DFT results

Calculations on Cd2HgTe3(100) in Cmc21, No. 36 (13.8 Å film) with HSE06 yield an ionization potential (IP) of 5.61 eV.
Calculations on a nanosheet of Sn5S6Se4 with EV93 yield an ionization potential (IP) of 5.95 eV.
With LDA, we obtain for neutral v_S (3-fold site) in a sheet of Sb2STe2 (40-atom cell) (remark: doubtful: the cells may differ in a second way, such as a distortion that only some of them made, so their differences needn't come from the stated change) an ionization potential (IP) of 5.39 eV.
Calculations on Ag2Ga2SSe3(100) in C2, No. 5 (16.3 Å film) with GAM yield an ionization potential (IP) of 5.98 eV.
Calculations on Fr2TaOCl5(100) in I4mm, No. 107 (7.1 Å film) with r2SCAN+D3(BJ)-ATM yield an ionization potential (IP) of 6.97 eV.
Calculations on the (100) surface of InPS2Se2 in C2 (8.8 Å film) with LDA yield an ionization potential (IP) of 5.91 eV.
With r²SCAN, we obtain for the (010) surface of InAlBP3 in Imm2 (3.7 Å film) an ionization potential (IP) of 5.05 eV.
With r2SCAN+rVV10, we obtain for a nanosheet of In2ZrI6 in R-3, No. 148 (3 layers) an ionization potential (IP) of 5.71 eV.
Calculations on the (110) surface of YMoN3 in P21/m (11.9 Å film) with r2SCAN+rVV10 yield an ionization potential (IP) of 5.67 eV.
Calculations on the (11-20) surface of Cd3HgZnS5 in R3m (4.1 Å film) with r²SCAN yield an ionization potential (IP) of 6.13 eV.
Calculations on the (100) surface of Cs2PdTe2 in Immm (8.1 Å film) with r2SCAN+rVV10 yield an ionization potential (IP) of 2.66 eV.
Calculations on a sheet of HfTiSSe3 in C2/m (2 layers) with HSE06+D3 yield an ionization potential (IP) of 5.84 eV.
Calculations on BaIn2Te4(101) in P4/nbm, No. 125 (13.6 Å film) with r²SCAN yield an ionization potential (IP) of 5.44 eV.
Calculations on Al5P3As2(010) in Cm, No. 8 (5.9 Å film) with HSE06 yield an ionization potential (IP) of 5.96 eV.
With PBEsol, we obtain for a nanosheet of HfS2 (hafnium disulphide) an ionization potential (IP) of 6.31 eV.
Calculations on Cd4ZnS3Se2(010) in Cm, No. 8 (6.2 Å film) with PBEsol yield an ionization potential (IP) of 5.77 eV.
Calculations on a sheet of Ga6Se5S in Cm (1 layer) with LDA (remark: doubtful) yield an ionization potential (IP) of 6.08 eV.
Calculations on LiScPdSn(110) in F-43m, No. 216 (4.6 Å film) with HSE06 yield an ionization potential (IP) of 3.01 eV.
Calculations on Ag2Cr2SnS6(010) in C2/m, No. 12 (10.7 Å film) with r²SCAN yield an ionization potential (IP) of 5.77 eV.
Calculations on K4ZnSb2(11-20) in R-3m, No. 166 (8.9 Å film) with HSE12 yield an ionization potential (IP) of 3.41 eV.
Calculations on a nanosheet of Mg2VI6 in C2/m, No. 12 (1 layer) with HSE06+D3(BJ) yield an ionization potential (IP) of 6.45 eV.
With HSE06+D3(BJ), we obtain for a nanosheet of Nb3TeCl7 in P-3m1, No. 164 (1 layer) (remark: doubtful) an ionization potential (IP) of 6.05 eV.
With HISS, we obtain for the (110) facet of baddeleyite (zirconium oxide) (10.9 Å film) an ionization potential (IP) of 7.44 eV.
Calculations on a (010) slab of Fe2P2O7 (iron(II) pyrophosphate) (about 12 Å thick) with PBEsol yield an ionization potential (IP) of 4.78 eV.